{"compound": "B11 ZrAg", "space_group": "P4/nmm", "method": "r2SCAN", "Zr 4d PDOS at E_F (states/eV/Zr atom)": 0.35, "Ag 4d PDOS at E_F (states/eV/Ag atom)": 0.020}
{"compound": "As2 Ni1 Y1", "space_group": "P4/nmm, No. 129", "method": "r2SCAN", "Y 4d PDOS at E_F (states/eV/Y atom)": 0.63, "Ni 3d PDOS at E_F (states/eV/Ni atom)": 1.35, "As 4s PDOS at E_F (states/eV/As atom)": 0.030, "As 4p PDOS at E_F (states/eV/As atom)": 0.48}
{"compound": "Al1 Pd4 Sn2 Sr1", "space_group": "R-3m, No. 166", "method": "r2SCAN", "Sr 4d PDOS at E_F (states/eV/Sr atom)": 0.43, "Pd 4d PDOS at E_F (states/eV/Pd atom)": 0.25, "Al 3p PDOS at E_F (states/eV/Al atom)": 0.27, "Sn 5s PDOS at E_F (states/eV/Sn atom)": 0.062, "Sn 5p PDOS at E_F (states/eV/Sn atom)": 0.56}
{"compound": "La3 N1 Se2", "space_group": "C2/c, No. 15", "method": "r2SCAN+rVV10", "La 5d PDOS at E_F (states/eV/La atom)": 0.63, "La 4f PDOS at E_F (states/eV/La atom)": 0.11, "N 2p PDOS at E_F (states/eV/N atom)": 0.060, "Se 4p PDOS at E_F (states/eV/Se atom)": 0.068}
{"compound": "Ge1 Pd1 Zr1", "space_group": "Pnma, No. 62", "method": "r2SCAN", "Zr 4d PDOS at E_F (states/eV/Zr atom)": 0.12, "Pd 4d PDOS at E_F (states/eV/Pd atom)": 0.031, "Ge 4s PDOS at E_F (states/eV/Ge atom)": 0.001, "Ge 4p PDOS at E_F (states/eV/Ge atom)": 0.022}
{"compound": "Cr1 Pd2 Pt8", "space_group": "C2/m, No. 12", "method": "r2SCAN", "Cr 3d PDOS at E_F (states/eV/Cr atom)": 1.23, "Pd 4d PDOS at E_F (states/eV/Pd atom)": 1.18, "Pt 5d PDOS at E_F (states/eV/Pt atom)": 1.27}
{"compound": "Bi1 Ca2 O4", "space_group": "Pbam, No. 55", "method": "r2SCAN", "Ca 3d PDOS at E_F (states/eV/Ca atom)": 0.060, "Bi 6s PDOS at E_F (states/eV/Bi atom)": 0.56, "Bi 6p PDOS at E_F (states/eV/Bi atom)": 0.005, "O 2p PDOS at E_F (states/eV/O atom)": 0.35}
{"compound": "Au4 Sc2 Y1 Zn1", "space_group": "R-3m, No. 166", "method": "r2SCAN", "Y 4d PDOS at E_F (states/eV/Y atom)": 0.48, "Sc 3d PDOS at E_F (states/eV/Sc atom)": 0.75, "Au 5d PDOS at E_F (states/eV/Au atom)": 0.058, "Zn 3d PDOS at E_F (states/eV/Zn atom)": 0.005}
{"compound": "Rh5Pt4", "space_group": "I4/mmm", "method": "r2SCAN", "Rh 4d PDOS at E_F (states/eV/Rh atom)": 1.87, "Pt 5d PDOS at E_F (states/eV/Pt atom)": 1.15}
{"compound": "La6GeSe4", "space_group": "Cmcm", "method": "r2SCAN+rVV10", "La 5d PDOS at E_F (states/eV/La atom)": 0.79, "La 4f PDOS at E_F (states/eV/La atom)": 0.12, "Ge 4s PDOS at E_F (states/eV/Ge atom)": 0.008, "Ge 4p PDOS at E_F (states/eV/Ge atom)": 0.098, "Se 4p PDOS at E_F (states/eV/Se atom)": 0.053}
{"compound": "Os3 W1", "space_group": "P6₃/mmc, No. 194", "method": "r2SCAN", "W 5d PDOS at E_F (states/eV/W atom)": 0.42, "Os 5d PDOS at E_F (states/eV/Os atom)": 0.81}
{"compound": "B1 Mg1 Rh3", "space_group": "P6₃/mmc, No. 194", "method": "r2SCAN", "Rh 4d PDOS at E_F (states/eV/Rh atom)": 1.17, "B 2p PDOS at E_F (states/eV/B atom)": 0.13}
{"compound": "Ge1 Rh4 V3", "space_group": "P2₁, No. 4", "method": "r2SCAN", "V 3d PDOS at E_F (states/eV/V atom)": 0.55, "Rh 4d PDOS at E_F (states/eV/Rh atom)": 0.17, "Ge 4s PDOS at E_F (states/eV/Ge atom)": 0.015, "Ge 4p PDOS at E_F (states/eV/Ge atom)": 0.055}
{"compound": "Ni5 Pd1 S8", "space_group": "F-43m, No. 216", "method": "r2SCAN", "Ni 3d PDOS at E_F (states/eV/Ni atom)": 0.45, "Pd 4d PDOS at E_F (states/eV/Pd atom)": 0.39, "S 3p PDOS at E_F (states/eV/S atom)": 0.35}
{"compound": "LaY3B24", "space_group": "Pmmm", "method": "r2SCAN", "La 5d PDOS at E_F (states/eV/La atom)": 0.24, "La 4f PDOS at E_F (states/eV/La atom)": 0.18, "Y 4d PDOS at E_F (states/eV/Y atom)": 0.42, "B 2p PDOS at E_F (states/eV/B atom)": 0.062}
{"compound": "Co2 Nb1 Sc2", "space_group": "Immm, No. 71", "method": "r2SCAN", "Sc 3d PDOS at E_F (states/eV/Sc atom)": 0.50, "Nb 4d PDOS at E_F (states/eV/Nb atom)": 0.85, "Co 3d PDOS at E_F (states/eV/Co atom)": 0.57}
{"compound": "Co1 Si1 Sr1", "space_group": "P4/nmm, No. 129", "method": "r2SCAN+rVV10", "Sr 4d PDOS at E_F (states/eV/Sr atom)": 0.58, "Co 3d PDOS at E_F (states/eV/Co atom)": 0.42, "Si 3p PDOS at E_F (states/eV/Si atom)": 0.22}
{"compound": "Al9 Pd2 Sr3", "space_group": "Immm, No. 71", "method": "r2SCAN", "Sr 4d PDOS at E_F (states/eV/Sr atom)": 0.46, "Pd 4d PDOS at E_F (states/eV/Pd atom)": 0.18, "Al 3p PDOS at E_F (states/eV/Al atom)": 0.33}
{"compound": "Ca4 Pt1 Rh1", "space_group": "C2/c, No. 15", "method": "r2SCAN", "Ca 3d PDOS at E_F (states/eV/Ca atom)": 0.32, "Rh 4d PDOS at E_F (states/eV/Rh atom)": 0.23, "Pt 5d PDOS at E_F (states/eV/Pt atom)": 0.076}
{"compound": "Ag5 Ba1", "space_group": "P6/mmm, No. 191", "method": "r2SCAN", "Ba 5d PDOS at E_F (states/eV/Ba atom)": 1.22, "Ag 4d PDOS at E_F (states/eV/Ag atom)": 0.067}
{"compound": "Bi1 Hf1", "space_group": "Pmmn, No. 59", "method": "r2SCAN+rVV10", "Hf 5d PDOS at E_F (states/eV/Hf atom)": 0.47, "Bi 6s PDOS at E_F (states/eV/Bi atom)": 0.029, "Bi 6p PDOS at E_F (states/eV/Bi atom)": 0.23}
{"compound": "P12 Ru19 Yb5", "space_group": "P-62m, No. 189", "method": "r2SCAN", "Yb 5d PDOS at E_F (states/eV/Yb atom)": 0.32, "Yb 4f PDOS at E_F (states/eV/Yb atom)": 2.81, "Ru 4d PDOS at E_F (states/eV/Ru atom)": 0.81, "P 3p PDOS at E_F (states/eV/P atom)": 0.15}
{"compound": "B2 Mn3 Sc1", "space_group": "P6/mmm, No. 191", "method": "r2SCAN", "Sc 3d PDOS at E_F (states/eV/Sc atom)": 0.57, "Mn 3d PDOS at E_F (states/eV/Mn atom)": 0.57, "B 2p PDOS at E_F (states/eV/B atom)": 0.14}
{"compound": "Al3 Mg2 Pd4", "space_group": "C2/m, No. 12", "method": "r2SCAN", "Pd 4d PDOS at E_F (states/eV/Pd atom)": 0.21, "Al 3p PDOS at E_F (states/eV/Al atom)": 0.45}